Computed values

hexagonal YSi₂, ε_[0001] = +1.6%, uniaxial by PET-MAD-S 1.6 (machine-learned potential) => min. optical phonon freq. at Γ (imag. as negative) 138.7 cm⁻¹